{"compound": "silicon", "system": "substitutional Te dopant paired with the O interstitial, charge +1, Cs symmetry, local vibrational mode: the 2nd highest of 2, mostly of atoms other than the defect's O", "method": "PBEsol at r2SCAN's lattice", "harmonic wavenumber for a supercell of 64 lattice sites with single-k-point sampling [1/cm]": 624}